First-principles data

[PBEsol, for the best-conducting or the mean polarisation] Na3Cu4Se4 [P2/m], wavelength: 633, thickness: 10: ħω_p of the lowest plasmon (most conductive polarisation or polarisation average) = 1.60 eV
[r²SCAN] Zn2SbI [Pna21]: volume per atom = 31.1 A^3/atom
[PBEsol] As₂CsRh₂ [I4/mmm, no. 139]: electrical resistivity at 300 K = 22.3 μΩ·cm
[r²SCAN] InKMo₂O₈ [R-3, no. 148]: maximum phonon frequency ω_max at the Gamma point (no NAC) = 960 cm⁻¹, phonon frequency ω of the strongest Raman-active mode with 120 < ω < 400 cm⁻¹ = 376 cm⁻¹, differential Raman cross-section per unit volume of the most intense peak between 120 and 400 cm⁻¹ = 109.9 10⁻⁹ per cm and steradian, total Raman scattering efficiency in the 120–400 cm⁻¹ range (excluding LO modes) = 372.0 10⁻⁹ per cm and steradian, area of the dominant Raman band in the 120–400 cm⁻¹ window normalised to the whole-spectrum area = 17 %
[r²SCAN+rVV10, harmonic] GeIr₂Se₃ [P2₁, no. 4], element: Ge: RMS displacement of Ge along one axis at 298 K (r2SCAN+rVV10) = 0.060 Å
[r²SCAN+rVV10] Br₄PdRb₂ [P4/mmm, no. 123]: low-frequency dielectric constant = 4.6
[HSE06] LiBe2GaS4 [I-4]: computed minimum direct energy gap = 4.11 eV
[HSE06] rhombohedral I₃Sb: computed bandgap energy = 2.64 eV; vs experimental value: band gap = 2.3 eV
[r²SCAN] SnWO4 [C2/c]: formation energy per atom = -1.95 eV per atom; vs experimental value: SnWO4 (phase not stated): formation enthalpy = -1163 kJ/mol (298 K)
[HSE06] BrCl₃Pb [C2/m, no. 12]: computed bandgap energy = 3.19 eV
[r²SCAN, static, by perturbation theory] O₄Rb₂TiZn [Cc, no. 9]: static powder SHG coefficient = 3.84 pm/V, maximum static SHG coefficient for parallel polarizations = 5.76 pm/V
[HSE06] Cl₄Hg₅ [C2/m, no. 12]: computed bandgap energy = 2.39 eV